monoclinic V2Se5 (C2/c, #15) was studied in GGA-PBEsol, where its mean V–neighbor distance (6 nearest neighbors) equals 2.447 Å. rhombohedral NaBiS2 (R-3m, #166) was studied in GGA-PBEsol, where its density ρ equals 5.240 g/cm3, its average nearest-neighbour interatomic distance equals 2.841 Å, its cell length a equals 4.014 Å, its unit cell dimension c equals 20.17 Å and its mean distance d_avg of the 6 nearest atoms from the Bi site equals 2.819 Å. rhombohedral Sr2AsI (R-3m, #166) was studied in CHGNet 0.3.0+D3(BJ) (machine-learned potential) (remark: without LO-TO splitting), where its top zone-centre optical mode equals 136 1/cm. Within GFN1-xTB (tight binding), trigonal GaAl5SbAs5 (P3m1, #156) (-1.5% biaxial strain in the (0001) plane) (remark: without LO-TO splitting) is found to have a top zone-centre optical mode of 414 1/cm.